Calculated properties

the reaction BN* → B* + N* on Mo(321); harmonic transition-state theory on rev-vdW-DF2 (remark: this method missed its lab check on barriers); base-10 logarithm of the forward reaction rate constant in s⁻¹ at 200 °C -2.6; base-10 logarithm of the forward reaction rate constant in s⁻¹ at 300 °C 0.2; base-10 logarithm of the forward reaction rate constant in s⁻¹ at 400 °C 2.1; log10 of the reverse rate constant in s⁻¹ at 300 °C, per site at unit coverages 5.6